According to r2SCAN ΔSCF on r2SCAN+rVV10 geometries, an F atom (bonded to W, and to Hf of the surface; F-W 2.15 Å, F-surface Hf 2.13 Å) of intact adsorbed WF6 on pristine (001) facet of m-HfO2 (coverage 0.95 per nm²) (remark: its lab check passed, but had no case like this; the surface is metastable, as it has a lower form; at best metastable, as a reacted form is lower; a bond of the surface opens) has a BE(F 1s) relative to E_vac of the surface prior to adsorption (single-line experimental calibration) of 691.23 eV.